[transition-state theory on r2SCAN+rVV10 with PBEsol's prefactor] isolated Ti adatom on Pt(111) at an A step (square microfacet) (remark: this method missed its lab check on barriers; the program warned about an electronic state; the slab's magnetism may be an artefact; the prefactor is assumed, and may be tenfold off; only a scale, as the barrier is under 3 kT): rate per path of descending the step by exchange (250 °C) = 3.4e+11 s⁻¹, rate per path of descending the step by exchange (400 °C) = 5.9e+11 s⁻¹
[transition-state theory on r2SCAN+rVV10 with PBEsol's prefactor] lone Pd adatom at a step of Ta(110) whose edge runs along a close-packed row (remark: this method missed its lab check on barriers; the program warned about an electronic state; the slab's magnetism may be an artefact; the prefactor is assumed, and may be tenfold off): rate per path of descending the step by exchange (25 °C) = 1.8e-07 s⁻¹, rate per path of descending the step by exchange (100 °C) = 0.0011 s⁻¹, rate per path of descending the step by exchange (250 °C) = 24 s⁻¹, rate per path of descending the step by exchange (400 °C) = 6200 s⁻¹
[transition-state theory on PBEsol with r2SCAN+rVV10's prefactor] isolated Fe adatom at the B-type step (triangular microfacet) on Cu(111) (remark: the same calculation in r2SCAN+rVV10 missed its lab check on barriers; the prefactor is assumed, and may be tenfold off): rate per path of descending the step by exchange (25 °C) = 6.1e+10 s⁻¹
[transition-state theory on r2SCAN+rVV10] a single Mn adatom at a B step (with a triangular microfacet) of Ag(111) (remark: this method missed its lab check on barriers; the prefactor is assumed, and may be tenfold off): rate per path of descending the step by exchange (25 °C) = 6.3e+10 s⁻¹